Calculated properties

When gaseous AlMe2(AsH3)⁻ (singlet, in loosely held pieces, anion of: (arsine)dimethylaluminium) is calculated with ωB97M-V//ωB97X-D3(BJ), the electronic energy of the triplet state with respect to the singlet state is 0.39 eV.

We ran B2GP-PLYP-D3(BJ)//ωB97X-D3(BJ) on gaseous Co(EtCp)(OH)⁺ (singlet, cation of: (ethylcyclopentadienyl)(hydroxo)cobalt) (remark: the triplet is spin-contaminated, so the true gap may differ much; a ground state's spin is unsure) and found that its electronic energy of the triplet state with respect to the singlet state is 1.28 eV.